Computed values

HSE gives sulfur diffusing interstitially in zinc blende silicon carbide (path: the lowest for long-range travel, charge 0) (remark: depends on the cell's size; not checked against measurements) a lowest principal value of the saddle's elastic dipole less the ground state's orientation average (positive if it expands the crystal) of -15.0 eV, a middle principal value of the saddle's elastic dipole less the ground state's orientation average (positive if it expands the crystal) of 8.2 eV and a highest principal value of the saddle's elastic dipole less the ground state's orientation average (positive if it expands the crystal) of 10.0 eV.

r²SCAN predicts that Hf migration by the interstitial mechanism in monoclinic ZrO2 [P21/c] (path: the lowest for long-range travel along one line, charge +2) (remark: a rival form or path lies close; not checked against measurements) has a lowest principal value of the saddle's elastic dipole less the ground state's orientation average (positive if it expands the crystal) of 1.1 eV, a middle principal value of the saddle's elastic dipole less the ground state's orientation average (positive if it expands the crystal) of 12.6 eV and a highest principal value of the saddle's elastic dipole less the ground state's orientation average (positive if it expands the crystal) of 15.0 eV.

GGA-PBEsol gives bromine diffusing interstitially in wurtzite zinc(II) oxide (path: the lowest for long-range travel, charge -1) (remark: a rival form or path lies close; not checked against measurements) a lowest principal value of the saddle's elastic dipole less the ground state's orientation average (positive if it expands the crystal) of -9.3 eV, a middle principal value of the saddle's elastic dipole less the ground state's orientation average (positive if it expands the crystal) of -5.2 eV and a highest principal value of the saddle's elastic dipole less the ground state's orientation average (positive if it expands the crystal) of -1.2 eV.

HSE predicts that Mg migration by the vacancy mechanism in cubic Y2O3 [Ia-3] (path: the lowest for long-range travel, on Y's site, paired with a vacancy of Y, charge -4) (remark: the pair may not be bound; a rival form or path lies close; not checked against measurements) has a lowest principal value of the saddle's elastic dipole less the ground state's orientation average (positive if it expands the crystal) of -9.4 eV, a middle principal value of the saddle's elastic dipole less the ground state's orientation average (positive if it expands the crystal) of -5.4 eV and a highest principal value of the saddle's elastic dipole less the ground state's orientation average (positive if it expands the crystal) of 5.2 eV.

HSE predicts that vacancy-assisted diffusion of substitutional carbon on oxygen sites in θ-aluminium oxide (path: the lowest for long-range travel along one line, charge -2) (remark: a rival form or path lies close; not checked against measurements) has a lowest principal value of the saddle's elastic dipole less the ground state's orientation average (positive if it expands the crystal) of -16.1 eV, a middle principal value of the saddle's elastic dipole less the ground state's orientation average (positive if it expands the crystal) of -3.4 eV and a highest principal value of the saddle's elastic dipole less the ground state's orientation average (positive if it expands the crystal) of 13.4 eV.

HSE predicts that He migration by the interstitial mechanism in rutile SnO2 [P42/mnm] (path: the lowest for long-range travel along one line, charge 0) (remark: not checked against measurements) has a lowest principal value of the saddle's elastic dipole less the ground state's orientation average (positive if it expands the crystal) of 0.3 eV, a middle principal value of the saddle's elastic dipole less the ground state's orientation average (positive if it expands the crystal) of 0.8 eV and a highest principal value of the saddle's elastic dipole less the ground state's orientation average (positive if it expands the crystal) of 0.8 eV.

r²SCAN gives tin diffusing interstitially in cubic MgO (magnesia) [No. 225] (path: the lowest for long-range travel, charge +4) (remark: not checked against measurements) a lowest principal value of the saddle's elastic dipole less the ground state's orientation average (positive if it expands the crystal) of -13.9 eV, a middle principal value of the saddle's elastic dipole less the ground state's orientation average (positive if it expands the crystal) of 17.0 eV and a highest principal value of the saddle's elastic dipole less the ground state's orientation average (positive if it expands the crystal) of 25.9 eV.

GGA-PBEsol predicts that Si migration by the interstitial mechanism in zinc-blende AlAs [F-43m] (path: the lowest for long-range travel, charge +2) (remark: not checked against measurements) has a lowest principal value of the saddle's elastic dipole less the ground state's orientation average (positive if it expands the crystal) of -2.2 eV, a middle principal value of the saddle's elastic dipole less the ground state's orientation average (positive if it expands the crystal) of 6.2 eV and a highest principal value of the saddle's elastic dipole less the ground state's orientation average (positive if it expands the crystal) of 6.2 eV.

r²SCAN gives vacancy-assisted diffusion of substitutional niobium on titanium sites in alpha-titanium [No. 194] (path: the lowest for long-range travel within one plane) (remark: a rival form or path lies close; the same calculation in PBEsol missed its lab check) a lowest principal value of the saddle's elastic dipole less the ground state's orientation average (positive if it expands the crystal) of -7.6 eV, a middle principal value of the saddle's elastic dipole less the ground state's orientation average (positive if it expands the crystal) of -1.3 eV and a highest principal value of the saddle's elastic dipole less the ground state's orientation average (positive if it expands the crystal) of 7.1 eV.

r²SCAN predicts that calcium diffusing interstitially in hexagonal lanthanum(III) oxide [No. 164] (path: the lowest for long-range travel within one plane, charge +2) (remark: not checked against measurements) has a lowest principal value of the saddle's elastic dipole less the ground state's orientation average (positive if it expands the crystal) of -0.1 eV, a middle principal value of the saddle's elastic dipole less the ground state's orientation average (positive if it expands the crystal) of 2.0 eV and a highest principal value of the saddle's elastic dipole less the ground state's orientation average (positive if it expands the crystal) of 21.9 eV.

r²SCAN gives vanadium diffusing interstitially in rutile germanium oxide [No. 136] (path: the lowest for long-range travel along one line, charge +2) (remark: the supercell may bias an open shell's anisotropy; not checked against measurements) a lowest principal value of the saddle's elastic dipole less the ground state's orientation average (positive if it expands the crystal) of -3.3 eV, a middle principal value of the saddle's elastic dipole less the ground state's orientation average (positive if it expands the crystal) of 2.3 eV and a highest principal value of the saddle's elastic dipole less the ground state's orientation average (positive if it expands the crystal) of 11.3 eV.

r²SCAN gives Cr migration by the interstitial mechanism in CaF2 [Fm-3m] (path: the lowest for long-range travel, charge +3) (remark: the supercell may bias an open shell's anisotropy; not checked against measurements) a lowest principal value of the saddle's elastic dipole less the ground state's orientation average (positive if it expands the crystal) of -2.4 eV, a middle principal value of the saddle's elastic dipole less the ground state's orientation average (positive if it expands the crystal) of 2.2 eV and a highest principal value of the saddle's elastic dipole less the ground state's orientation average (positive if it expands the crystal) of 10.4 eV.

GGA-PBEsol gives vacancy-assisted diffusion of substitutional rhenium on platinum sites in cubic Pt (platinum) [No. 225] (path: the lowest for long-range travel) (remark: this method missed its lab check) a lowest principal value of the saddle's elastic dipole less the ground state's orientation average (positive if it expands the crystal) of -0.1 eV, a middle principal value of the saddle's elastic dipole less the ground state's orientation average (positive if it expands the crystal) of 6.1 eV and a highest principal value of the saddle's elastic dipole less the ground state's orientation average (positive if it expands the crystal) of 15.0 eV.

r²SCAN predicts that potassium diffusing interstitially in anatase titania [No. 141] (path: the lowest for long-range travel, charge +1) (remark: not checked against measurements) has a lowest principal value of the saddle's elastic dipole less the ground state's orientation average (positive if it expands the crystal) of -8.2 eV, a middle principal value of the saddle's elastic dipole less the ground state's orientation average (positive if it expands the crystal) of 1.6 eV and a highest principal value of the saddle's elastic dipole less the ground state's orientation average (positive if it expands the crystal) of 20.5 eV.

HSE predicts that calcium diffusing interstitially in cubic scandium(III) oxide [No. 206] (path: the lowest for long-range travel, charge +2) (remark: not checked against measurements) has a lowest principal value of the saddle's elastic dipole less the ground state's orientation average (positive if it expands the crystal) of -4.6 eV, a middle principal value of the saddle's elastic dipole less the ground state's orientation average (positive if it expands the crystal) of 6.7 eV and a highest principal value of the saddle's elastic dipole less the ground state's orientation average (positive if it expands the crystal) of 17.1 eV.

RPBE predicts that vacancy-assisted diffusion of substitutional palladium on tantalum sites in cubic Ta (tantalum metal) [No. 229] (path: the lowest for long-range travel) (remark: the same calculation in PBEsol missed its lab check) has a lowest principal value of the saddle's elastic dipole less the ground state's orientation average (positive if it expands the crystal) of 0.9 eV, a middle principal value of the saddle's elastic dipole less the ground state's orientation average (positive if it expands the crystal) of 3.0 eV and a highest principal value of the saddle's elastic dipole less the ground state's orientation average (positive if it expands the crystal) of 3.0 eV.

r²SCAN predicts that nitrogen diffusing interstitially in zircon-type hafnium orthosilicate (path: the lowest for long-range travel, charge +3) (remark: not checked against measurements) has a lowest principal value of the saddle's elastic dipole less the ground state's orientation average (positive if it expands the crystal) of -2.6 eV, a middle principal value of the saddle's elastic dipole less the ground state's orientation average (positive if it expands the crystal) of 5.1 eV and a highest principal value of the saddle's elastic dipole less the ground state's orientation average (positive if it expands the crystal) of 7.7 eV.

HSE gives Cu migration by the vacancy mechanism in zinc-blende ZnS [F-43m] (path: the lowest for long-range travel, on Zn's site, paired with a vacancy of Zn, charge -3) (remark: the pair may not be bound; not checked against measurements) a lowest principal value of the saddle's elastic dipole less the ground state's orientation average (positive if it expands the crystal) of -3.7 eV, a middle principal value of the saddle's elastic dipole less the ground state's orientation average (positive if it expands the crystal) of -0.9 eV and a highest principal value of the saddle's elastic dipole less the ground state's orientation average (positive if it expands the crystal) of 2.8 eV.

r²SCAN gives vacancy-assisted diffusion of substitutional scandium on gallium sites in zinc blende gallium(III) phosphide (path: the lowest for long-range travel, charge -3) (remark: a rival form or path lies close; not checked against measurements) a lowest principal value of the saddle's elastic dipole less the ground state's orientation average (positive if it expands the crystal) of -6.4 eV, a middle principal value of the saddle's elastic dipole less the ground state's orientation average (positive if it expands the crystal) of 0.3 eV and a highest principal value of the saddle's elastic dipole less the ground state's orientation average (positive if it expands the crystal) of 4.1 eV.

r²SCAN predicts that Bi migration by the vacancy mechanism in C [Fd-3m] (path: the lowest for long-range travel, on C's site, paired with a vacancy of C, charge -1) (remark: depends on the cell's size; this method missed its lab check) has a lowest principal value of the saddle's elastic dipole less the ground state's orientation average (positive if it expands the crystal) of -30.7 eV, a middle principal value of the saddle's elastic dipole less the ground state's orientation average (positive if it expands the crystal) of 30.5 eV and a highest principal value of the saddle's elastic dipole less the ground state's orientation average (positive if it expands the crystal) of 52.1 eV.